UOsB4 (Cmmm)
functional: DFT (r2SCAN)
energy given off in reacting with ice: 1.69 eV per molecule